DFT results

| Crystal | Symmetry | Case | Theory | Remark | Result |
|---|---|---|---|---|---|
| amorphous HfO2 with 6.7 OH groups/nm² | - | N atom (bonded to 3 C, and to Hf of the surface) of intact adsorbed NMe3, coverage 0.84 per nm² | r²SCAN on r²SCAN+rVV10 geometries | one small patch, and a learned potential made the glass | Bader charge on N in the ground state -1.16 e; Bader charge of N with the core hole (hole charge included) -1.15 e; increase in the adsorbate's Bader electron population with the core hole (an overestimate of the charge transfer) 0.14 |
| Sc3Rh5B2 | P4/mbm | r2SCAN structure | r²SCAN with spin–orbit coupling + Boltzmann transport with a constant mean free path | the same calculation in r2SCAN missed its lab check; so anisotropic that a polycrystal's value can lie far from the mean | ordinary Hall coefficient for B ∥ a and ωcτ ≪ 1 at 295 K (RH < 0 for electrons) 6.59 ×10⁻¹⁰ m³/C; ordinary weak-field Hall coefficient at 295 K with the field along the c axis (negative for electron-like carriers) 16.7 ×10⁻¹⁰ m³/C; directional mean of the ordinary Hall coefficient for ωcτ ≪ 1 at 295 K (RH < 0 for electrons) 9.98 ×10⁻¹⁰ m³/C |
| CFCO* dissociation into CF* and CO* on Rh(211) | - | - | rev-vdW-DF2 | - | r‡(C–C), breaking bond 1.92 Å; rigid-slab imaginary frequency at the first-order saddle point, given as a positive number 573 cm^-1; q_Bader(ads) at the TS -0.51 e; zero-point energy contribution to the forward activation barrier -0.06 eV |
| non-crystalline In–Ga–Zn oxide with [In]:[Ga]:[Zn] = 1:1:2 | - | O atom (bonded to 2 In and 2 Zn; 2.66 Å from the defect) at an O vacancy holding two H (charge +2; as one H on metal and a hydroxyl; the missing O was bonded to 3 In and 1 Zn; nearest metals Zn at 1.9 Å, In at 2.0 Å, In at 2.3 Å, In at 2.9 Å and Zn at 3.7 Å) | DFT-r2SCAN | not checked against measurements; a learned potential made the glass; without the cell's charged background, about 0.2 eV higher per unit of positive charge; with the core hole its sign may differ | initial-state O 1s binding energy relative to the average for oxygen in the defect-free film 0.82 eV; initial-state oxygen 1s core-electron binding energy minus that of the same atom without the defect 0.58 eV |